compound & symmetry & method & result \\
\hline
Cs₂BaNp₂S₇ & I4/mmm, No. 139 & r2SCAN+rVV10 & V_zz at the Cs nucleus 0.95 ×10²¹ V/m²; EFG asymmetry parameter η at the Cs site 0.25; Cs quadrupolar coupling magnitude 0.079 MHz; highest NQR transition frequency for Cs 0.017 MHz; V_zz at the Ba nucleus -1.71 ×10²¹ V/m²; EFG asymmetry parameter η at the Ba site 0.22 \\
Sr₄MnPdO₈ & Cmmm, No. 65 & r2SCAN+U & V_zz at the Mn nucleus -4.49 ×10²¹ V/m²; EFG asymmetry parameter η at the Mn site 0.00; Mn quadrupolar coupling magnitude 35.8 MHz; highest NQR transition frequency for Mn 10.7 MHz \\
NaCeP₄O₁₂ & P2₁/c, No. 14 & r2SCAN+U & V_zz at the Na nucleus 0.64 ×10²¹ V/m²; EFG asymmetry parameter η at the Na site 0.50; Na quadrupolar coupling magnitude 1.61 MHz; highest NQR transition frequency for Na 0.841 MHz \\
Cs₂NaRh₃F₁₂ & R3̄m, No. 166 & DFT-r2SCAN & V_zz at the Cs nucleus -0.81 ×10²¹ V/m²; EFG asymmetry parameter η at the Cs site 0.00; Cs quadrupolar coupling magnitude 0.067 MHz; highest NQR transition frequency for Cs 0.014 MHz; V_zz at the Na nucleus 0.21 ×10²¹ V/m²; EFG asymmetry parameter η at the Na site 0.00 \\
Sr₂Rh₄Sn₃ & Cmce, No. 64 & DFT-r2SCAN & V_zz at the Sr nucleus -2.48 ×10²¹ V/m²; EFG asymmetry parameter η at the Sr site 0.91; Sr quadrupolar coupling magnitude 18.3 MHz; highest NQR transition frequency for Sr 2.83 MHz \\
C₃H₉Cl₄SSb & C2/c, No. 15 & r2SCAN+rVV10 & V_zz at the Sb nucleus -17.5 ×10²¹ V/m²; EFG asymmetry parameter η at the Sb site 0.22; Sb quadrupolar coupling magnitude 230 MHz; highest NQR transition frequency for Sb 68.4 MHz; V_zz at the S nucleus -18.6 ×10²¹ V/m²; EFG asymmetry parameter η at the S site 0.01 \\
FeAl & P4/mmm & DFT-r2SCAN & V_zz at the Fe nucleus -1.63 ×10²¹ V/m²; EFG asymmetry parameter η at the Fe site 0.00; V_zz at the Al nucleus 0.22 ×10²¹ V/m²; EFG asymmetry parameter η at the Al site 0.00; Al quadrupolar coupling magnitude 0.793 MHz; highest NQR transition frequency for Al 0.238 MHz \\
Cs₂Pb₂PaS₆ & C2/m, No. 12 & r2SCAN+rVV10 & V_zz at the Cs nucleus -12.0 ×10²¹ V/m²; EFG asymmetry parameter η at the Cs site 0.29; Cs quadrupolar coupling magnitude 0.992 MHz; highest NQR transition frequency for Cs 0.211 MHz; V_zz at the Pb nucleus 2.81 ×10²¹ V/m²; EFG asymmetry parameter η at the Pb site 0.07 \\
Cs₂HgCd₂Se₄ & C2/m, No. 12 & r2SCAN+rVV10 & V_zz at the Cs nucleus 4.74 ×10²¹ V/m²; EFG asymmetry parameter η at the Cs site 0.65; Cs quadrupolar coupling magnitude 0.393 MHz; highest NQR transition frequency for Cs 0.080 MHz; V_zz at the Cd nucleus 5.72 ×10²¹ V/m²; EFG asymmetry parameter η at the Cd site 0.86 \\
Cu₇Ag & Fmmm, No. 69 & DFT-r2SCAN & V_zz at the Ag nucleus -0.65 ×10²¹ V/m²; EFG asymmetry parameter η at the Ag site 0.07 \\
Y₆Mg₂ON & Fm3̄m, No. 225 & DFT-r2SCAN & V_zz at the Y nucleus -6.83 ×10²¹ V/m²; EFG asymmetry parameter η at the Y site 0.00; V_zz at the Mg nucleus 0.00 ×10²¹ V/m²; V_zz at the O nucleus 0.00 ×10²¹ V/m²; V_zz at the N nucleus 0.00 ×10²¹ V/m² \\
Ge₃Sb₂O₉ & P6₃/m, No. 176 & r2SCAN+rVV10 & V_zz at the Ge nucleus 5.19 ×10²¹ V/m²; EFG asymmetry parameter η at the Ge site 0.35; Ge quadrupolar coupling magnitude 24.6 MHz; highest NQR transition frequency for Ge 4.06 MHz; V_zz at the Sb nucleus -40.2 ×10²¹ V/m²; EFG asymmetry parameter η at the Sb site 0.00 \\
HfNb & P2₁/m, No. 11 & DFT-r2SCAN & V_zz at the Hf nucleus -3.84 ×10²¹ V/m²; EFG asymmetry parameter η at the Hf site 0.07; Hf quadrupolar coupling magnitude 313 MHz; highest NQR transition frequency for Hf 67.0 MHz; V_zz at the Nb nucleus -3.14 ×10²¹ V/m²; EFG asymmetry parameter η at the Nb site 0.93 \\
Ra₂OsO₅(OH) & Cm, No. 8 & DFT-r2SCAN & V_zz at the Ra nucleus 18.5 ×10²¹ V/m²; EFG asymmetry parameter η at the Ra site 0.56; V_zz at the H nucleus 4.15 ×10²¹ V/m²; EFG asymmetry parameter η at the H site 0.02; H quadrupolar coupling magnitude 0.287 MHz; highest NQR transition frequency for H 0.217 MHz \\
Sc5BTe4 & I4/m & DFT-r2SCAN & V_zz at the B nucleus 0.93 ×10²¹ V/m²; EFG asymmetry parameter η at the B site 0.00; B quadrupolar coupling magnitude 0.917 MHz; highest NQR transition frequency for B 0.458 MHz; V_zz at the Te nucleus 4.97 ×10²¹ V/m²; EFG asymmetry parameter η at the Te site 0.04 \\
Y₂Co₂Ag & P4/mbm, No. 127 & DFT-r2SCAN & V_zz at the Y nucleus 5.67 ×10²¹ V/m²; EFG asymmetry parameter η at the Y site 0.03; V_zz at the Co nucleus 3.42 ×10²¹ V/m²; EFG asymmetry parameter η at the Co site 0.38; Co quadrupolar coupling magnitude 34.8 MHz; highest NQR transition frequency for Co 7.34 MHz \\
CdAsCl & P2₁/m, No. 11 & r2SCAN+rVV10 & V_zz at the Cd nucleus -14.5 ×10²¹ V/m²; EFG asymmetry parameter η at the Cd site 0.18; V_zz at the As nucleus -19.9 ×10²¹ V/m²; EFG asymmetry parameter η at the As site 0.60; As quadrupolar coupling magnitude 149 MHz; highest NQR transition frequency for As 79.0 MHz \\
RbLiZrSe3 & P21/m & r2SCAN+rVV10 & V_zz at the Rb nucleus -2.83 ×10²¹ V/m²; EFG asymmetry parameter η at the Rb site 0.73; Rb quadrupolar coupling magnitude 9.12 MHz; highest NQR transition frequency for Rb 4.95 MHz; V_zz at the Li nucleus 0.024 ×10²¹ V/m²; EFG asymmetry parameter η at the Li site 0.30 \\
BaCo₂Cl₆ & C2/c, No. 15 & r2SCAN+U+rVV10 & V_zz at the Ba nucleus -7.55 ×10²¹ V/m²; EFG asymmetry parameter η at the Ba site 0.73; Ba quadrupolar coupling magnitude 43.1 MHz; highest NQR transition frequency for Ba 23.4 MHz; V_zz at the Co nucleus 4.09 ×10²¹ V/m²; EFG asymmetry parameter η at the Co site 0.41 \\
C20H16N14Ni & P-1 & r2SCAN+rVV10 & V_zz at the Ni nucleus -1.28 ×10²¹ V/m²; EFG asymmetry parameter η at the Ni site 0.69; Ni quadrupolar coupling magnitude 5.01 MHz; highest NQR transition frequency for Ni 2.70 MHz \\
Ba2Fe4CP3 & Amm2 & DFT-r2SCAN & V_zz at the Fe nucleus 2.49 ×10²¹ V/m²; EFG asymmetry parameter η at the Fe site 0.25; V_zz at the C nucleus 2.22 ×10²¹ V/m²; EFG asymmetry parameter η at the C site 0.15 \\
RaPtTeO6 & P312 & DFT-r2SCAN & V_zz at the Ra nucleus -44.3 ×10²¹ V/m²; EFG asymmetry parameter η at the Ra site 0.00; V_zz at the Te nucleus 6.83 ×10²¹ V/m²; EFG asymmetry parameter η at the Te site 0.00; V_zz at the O nucleus -12.8 ×10²¹ V/m²; EFG asymmetry parameter η at the O site 0.71 \\
Ba₂Co₉O₁₄ & R3̄, No. 148 & r2SCAN+U & V_zz at the Ba nucleus 13.7 ×10²¹ V/m²; EFG asymmetry parameter η at the Ba site 0.00; Ba quadrupolar coupling magnitude 78.1 MHz; highest NQR transition frequency for Ba 39.1 MHz \\
BiTeI & P6₃mc, No. 186 & r2SCAN+rVV10 & V_zz at the I nucleus 12.6 ×10²¹ V/m²; EFG asymmetry parameter η at the I site 0.00; I quadrupolar coupling magnitude 210 MHz; highest NQR transition frequency for I 63.0 MHz \\